First-principles data

formula & system & functional & remark & result \\
\hline
rearranged form of amorphous HfO2 with F, then modified (O replaced by 2 F: 1.7 per nm²) & recoil ejection of HfF from the surface, HfF kicked collectively along the outward normal, 5 Hf–O + 2 Hf–F bonds to the surface, Hf depth 3.35 Å below the top atom, cell area 1.19 nm², 0 K & r2SCAN molecular dynamics & not checked against measurements; a learned potential made the glass & outward translational energy of desorbed HfF$_{3}$O (estimated, 19.78 eV recoil) 1.65 eV; outward translational energy of desorbed HfF$_{3}$O (estimated, 28.88 eV recoil) 9.71 eV \\
hydroxylated α-cristobalite SiO$_{2}$(101) (4.9 OH/nm², single silanols) & etch step (*O)3SiF + HF(g) + H2O(g) → (*O)2SiF2 + *OH + H2O(g) (HF breaking the Si-O back bond, with H2O as the proton's relay; biaxially strained by +2%), cell area 1.70 nm² & r2SCAN+rVV10 & this method missed its lab check on barriers; a higher saddle may lie on the way; a lower path may exist & intrinsic activation barrier (referenced to the adsorbed reactants) 1.14 eV; transition-state energy relative to the separated reactants -0.21 eV; ΔE‡_rev (adsorbed products → TS) 0.54 eV \\